{"compound": "tetragonal lanthanum copper gold germanide (La2Cu3AuGe4)", "space_group": "P-4m2", "method": "r2SCAN", "nearest neighbours (Cu–Ge) [Å]": 2.42, "nearest neighbours (Au–Ge) [Å]": 2.57, "nearest neighbours (La–Ge) [Å]": 3.27}
{"compound": "monoclinic calcium zinc iridium oxide (CaZn2IrO6)", "space_group": "C2/c", "method": "r2SCAN", "largest spin moment within a sphere [μB]": 1.04}
{"compound": "tetragonal strontium protactinium selenide (SrPa2Se5)", "space_group": "I4/mcm", "method": "r2SCAN+rVV10", "states at the Fermi level per eV per atom of its element (Sr 4d)": 0.042, "states at the Fermi level per eV per atom of its element (Pa 6d)": 0.15, "states at the Fermi level per eV per atom of its element (Pa 5f)": 1.36, "states at the Fermi level per eV per atom of its element (Se 4p)": 0.034}
{"compound": "monoclinic barium copper uranium sulfide (BaCuUS4)", "space_group": "P2_1/m", "method": "r2SCAN", "quadrupole coupling size (Cu) [MHz]": 24.9, "highest NQR line (Cu) [MHz]": 13.9}